Q: What does r2SCAN+rVV10 give for orthorhombic La4SnBiN (Cmcm)?
A: The E_f is -1.16 eV atom⁻¹.

Q: What does r2SCAN meta-GGA give for monoclinic RbNa2AlF6 (P21/c)?
A: The E_f is -3.36 eV atom⁻¹.

Task: estimate the r2SCAN+rVV10 result for monoclinic PdNpI6 (C2/m).
Answer: E_f -0.76 eV atom⁻¹

Q: What does r2SCAN meta-GGA give for orthorhombic LaCuAuGa2 (Imm2)?
A: The E_f is -0.57 eV atom⁻¹.

Q: What does r2SCAN+rVV10 give for Sr2CeNpAs4 (P2/m)?
A: The E_f is -1.43 eV atom⁻¹.

Task: estimate the r2SCAN+rVV10 result for orthorhombic Sr3As2O (Pbam).
Answer: E_f -1.85 eV atom⁻¹

Task: estimate the r2SCAN+U result for monoclinic CaLaMnFeO6 (Pc).
Answer: E_f -2.72 eV atom⁻¹

Task: estimate the r2SCAN+rVV10 result for triclinic C10H10N6 (P-1).
Answer: E_f 0.09 eV atom⁻¹

Q: What does r2SCAN meta-GGA give for monoclinic Li2ScPaSe4 (P2/m)?
A: The E_f is -1.65 eV atom⁻¹.

Q: What does r2SCAN meta-GGA give for orthorhombic Tb3Os (Pnma)?
A: The E_f is -0.28 eV atom⁻¹.

Task: estimate the r2SCAN meta-GGA result for tetragonal Sc3Co2Cd (P4/mmm).
Answer: E_f -0.34 eV atom⁻¹

Q: What does r2SCAN meta-GGA give for trigonal Sr2Ag6Zn (P-3m1)?
A: The E_f is -0.17 eV atom⁻¹.